DFT results

Calculations on Cs vacancy in CsErZnSe3 in Cmcm with r2SCAN+rVV10 with HSE06 band edges (remark: further charges may be stable; 4f levels left out) yield a transition level above valence band (0/-1) of 0.17 eV and a transition level below conduction band (0/-1) of 2.87 eV.
Calculations on the Mg_{Sb} defect in SbPS4 in P-1, #2 (site 2i at 0.14 0.98 0.34) with r2SCAN+rVV10 with HSE06 band edges (remark: further charges may be stable) yield a transition level above valence band (+1/-1) of 0.55 eV and a transition level below conduction band (+1/-1) of 2.20 eV.
With HSE06, we obtain for the Be_{Ga}–V_{As} pair in GaAs (remark: the host may rearrange around Be_Ga–v_As(-2)) a transition level above valence band (0/-2) of 1.13 eV and a transition level below conduction band (0/-2) of 0.22 eV.
With r2SCAN, we obtain for the Mg_{Al}–V_{N} pair in AlN a transition level above valence band (+2/+1) of 0.56 eV, a transition level above valence band (+1/0) of 0.96 eV, a transition level above valence band (0/-1) of 4.22 eV and a transition level above valence band (-1/-2) of 4.91 eV.
With DD-RSH-CAM, we obtain for the Zr_{Sc} defect in CuScSb2S5 in Cmc21, #36 a transition level above valence band (+1/0) of 1.67 eV and a transition level below conduction band (+1/0) of 0.01 eV.
Calculations on the H_{i} defect in Ga4SiO8 in C2/m, #12 with r2SCAN with HSE06 band edges (remark: further charges may be stable) yield a transition level above valence band (+1/-1) of 3.58 eV and a transition level below conduction band (+1/-1) of 1.01 eV.
Calculations on the V_{O} defect in YB3O6 in Ibam, #72 (site 16k at 0.15 0.4 0.15) with HSE06 yield a transition level above valence band (+2/0) of 3.45 eV, a transition level below conduction band (+2/0) of 3.48 eV, a transition level above valence band (0/-1) of 6.08 eV, a transition level below conduction band (0/-1) of 0.85 eV, a transition level above valence band (-1/-2) of 6.41 eV and a transition level below conduction band (-1/-2) of 0.52 eV.
Calculations on the F_{S} defect in PrHo3S6 in P21/m, #11 (site 2e at 0.48 0.25 0.11) with r2SCAN with HSE06 band edges (remark: further charges may be stable; 4f levels left out) yield a transition level above valence band (+1/0) of 1.75 eV and a transition level below conduction band (+1/0) of 0.04 eV.